Computed values

DFT-r2SCAN predicts that Ta at the coincidence interface of Rh(111) with β-Si3N4(0001) (substituting for Rh 0.8 Å from the interface plane, one solute atom per 1.56 nm², matched at 25:3 surface cells, rotated by 30°, Si3N4 strained by 2% and 2%) (remark: not checked against measurements; an idealized interface, with no sites tried inside the Si3N4) has a segregation energy from substitutional solution in bulk rhodium (negative when the solute is bound) of -0.39 eV.

DFT-r2SCAN gives Sn at the coincidence interface of Rh(111) with Ti-terminated TiN(111) (substituting on the most compressed Rh site, one solute atom per 1.00 nm², matched at 16:13 surface cells, rotated by 13.9°, TiN strained by -0.4% and -0.4%) (remark: not checked against measurements; an idealized interface, with no sites tried inside the TiN) a segregation energy from substitutional solution in bulk rhodium (negative when the solute is bound) of 0.11 eV.

RPBE gives interfacial Mo in the Rh(111)/Ta-TaN(0001) coincidence interface (Ta-terminated TaN, WC structure type) (A = 1.00 nm² per solute, coincidence lattice of 16:13 surface meshes, azimuthal rotation 13.9°, TaN strained by 1.5% and 1.5%) (remark: not checked against measurements; an idealized interface, with no sites tried inside the TaN) an energy change on moving the solute from a substitutional site in bulk Rh to the most stable segregation site of 0.17 eV.

RPBE predicts that Ta at the fcc Rh Σ7 (321)[-111] symmetric tilt GB (one segregated atom for every 0.81 nm² of boundary) (remark: the same calculation in r2SCAN missed its lab check) has an energy change on moving the solute from a substitutional site in bulk Rh to the most stable segregation site of -0.05 eV.

DFT-r2SCAN predicts that Si at the coincidence interface of Rh(111) with Ti(0001) (substituting for Rh 1.1 Å from the interface plane, one solute atom per 1.00 nm², matched at 16:13 surface cells, rotated by 13.9°, Ti strained by 1.6% and 1.6%) (remark: not checked against measurements; an idealized interface, with no sites tried inside the Ti; a lower structure may exist) has a segregation energy from substitutional solution in bulk rhodium (negative when the solute is bound) of 0.08 eV.

r2SCAN+rVV10 predicts that copper at the coincidence interface joining Rh(111) to a graphene bilayer (substitution at the most open Rh site, coverage one solute per 0.81 nm², 13:16 surface-cell coincidence, twist 13.9°, graphene strained -1.6%/-1.6%) (remark: not checked against measurements; an idealized interface, with no sites tried inside the graphene) has a segregation energy from substitutional solution in bulk rhodium (negative when the solute is bound) of -0.37 eV.